Simulation summary

Q: What does LDA give for a dilute Ni solute in HfTa2N (P4/nmm)?
A: The E$_{sol}$(Ni_Ta) is 0.12 eV, the Ta-site substitutional solution enthalpy of Ni at solute saturation is 0.89 eV and the misfit volume of substitutional nickel on the tantalum sublattice is -6.7 Å^3.